Computed values

[DFT (PBEsol)] MgLa2FeO6 in R-3, neutral iron-site vacancy, periodic cell with 40 atoms: density of states within about 0.4 eV of the Fermi level = 0.345 states/eV per atom, spin polarisation near the Fermi level = 12.79 %, net spin moment of the cell = 8.081 μB, largest spin moment on one atom = 2.178 μB
[BEEF-vdW] Y2Pt9Ag in P4/mmm, neutral platinum-site vacancy (site 4 of 4), periodic cell with 24 atoms: density of states within about 0.4 eV of the Fermi level = 0.768 states/eV per atom
[HSE06 hybrid DFT] Ca2PtPd3Si4 in P-4m2, neutral calcium on the palladium site (4-fold site), periodic cell with 40 atoms: density of states within about 0.4 eV of the Fermi level = 0.336 states/eV per atom
[HSE03] NiZnAs in F-43m, aluminum replacing zinc, on 1 of 8 sublattice sites: density of states within about 0.4 eV of the Fermi level = 0.332 states/eV per atom
[DFT (PBEsol)] Sc6ZnBi2 in P-62m, neutral hydrogen interstitial defect, periodic cell with 27 atoms: density of states within about 0.4 eV of the Fermi level = 1.236 states/eV per atom
[DFT-LDA] Sc4PAsSb2 in P2/m: density of states within about 0.4 eV of the Fermi level = 0.247 states/eV per atom
[r2SCAN meta-GGA] Au8AgIn2 in Immm, neutral gold-site vacancy (12-fold site), periodic cell with 33 atoms: density of states within about 0.4 eV of the Fermi level = 0.310 states/eV per atom
[HSE06 hybrid DFT] LaZnAsN in P6_3mc, neutral nitrogen-site vacancy, periodic cell with 32 atoms: density of states within about 0.4 eV of the Fermi level = 0.493 states/eV per atom
[HSE06 hybrid DFT] Sc4HfN5 in Immm, boron replacing nitrogen (site 3 of 3), 20% B-doped: density of states within about 0.4 eV of the Fermi level = 0.200 states/eV per atom
[HSE06 hybrid DFT] Ca2PtGe2 in C2/m, Sn substituting for Ge (4-fold site), 1 in 12: density of states within about 0.4 eV of the Fermi level = 0.324 states/eV per atom
[HSE06 hybrid DFT] Zr6V5BiC2 in R3m, mid pair (remark: doubtful: the cells may differ in a second way, such as a distortion that only some of them made, so their differences needn't come from the stated change): density of states within about 0.4 eV of the Fermi level = 0.675 states/eV per atom
[DFT-LDA] Zr3TiN4 in I4/mmm: density of states within about 0.4 eV of the Fermi level = 0.399 states/eV per atom